First-principles data

With r2SCAN on HSE06 geometries, we obtain for substitutional tungsten in C [Fd-3m] (charge +1, spin 1/2, about D2d symmetry, nucleus: C with 4 C at 1.53 to 1.55 Å, 4.38 Å from the atom with the most spin, mean of 8 alike) (remark: in a test radical the isotropic part was over 25% off the all-electron value) an isotropic ¹³C hyperfine coupling a of 1.39 MHz and an axial ¹³C hyperfine coupling b (A∥ = a + 2b) of 0.24 MHz.

Calculations on C on O's site next to interstitial Cu in alpha-Al2O3 [R-3c] (charge 0, spin 1/2, about C1 symmetry, nucleus: C with 4 Al at 1.90 to 1.99 Å and 1 Cu at 1.91 Å, part of the defect, 1.91 Å from the atom with the most spin) with HSE06 yield an isotropic ¹³C hyperfine coupling a of 10.8 MHz, an axial ¹³C hyperfine coupling b (A∥ = a + 2b) of 32.5 MHz, a net spin on the atom (in its Voronoi cell) of 0.325 electrons, a net s spin on the atom (in its PAW sphere) of 0.007 electrons and a net p spin on the atom (in its PAW sphere) of 0.172 electrons.

Calculations on silicon-site vanadium next to a carbon interstitial in 4H-SiC (4H polytype, charge 0, spin 1/2, on the quasi-cubic site of Si, about Cs symmetry, nucleus: C with 1 C at 1.34 Å, 2 Si at 1.85 Å and 1 V at 2.04 Å, 2.04 Å from the atom with the most spin) with r2SCAN on HSE06 geometries (remark: in a test radical the isotropic part was over 25% off the all-electron value) yield an isotropic ¹³C hyperfine coupling a of -15.4 MHz and an axial ¹³C hyperfine coupling b (A∥ = a + 2b) of 7.96 MHz.

Calculations on oxygen-site carbon next to hafnium-site scandium in HfO2 [Pca2_1] (charge 0, spin 1/2, on the O site with 3 Hf at a mean 2.10 Å, about C1 symmetry, nucleus: C with 1 O at 1.42 Å, 1 Sc at 2.21 Å and 3 Hf at 2.21 to 2.75 Å, part of the defect and with the most spin) with HSE06 (remark: this charge is never the stable one; the electron may be partly the host's own) yield an isotropic ¹³C hyperfine coupling a of 37.7 MHz, an axial ¹³C hyperfine coupling b (A∥ = a + 2b) of 56.7 MHz, a net spin on the atom (in its Voronoi cell) of 0.621 electrons, a net s spin on the atom (in its PAW sphere) of 0.016 electrons and a net p spin on the atom (in its PAW sphere) of 0.301 electrons.

Calculations on C on B's site next to C on B's site in BN [F-43m] (charge +1, spin 1/2, about Cs symmetry, nucleus: C with 4 N at 1.42 to 1.52 Å, part of the defect, 2.85 Å from the atom with the most spin) with HSE06 yield an isotropic ¹³C hyperfine coupling a of -8.13 MHz, an axial ¹³C hyperfine coupling b (A∥ = a + 2b) of -0.90 MHz, a net spin on the atom (in its Voronoi cell) of 0.005 electrons, a net s spin on the atom (in its PAW sphere) of -0.001 electrons and a net p spin on the atom (in its PAW sphere) of -0.001 electrons.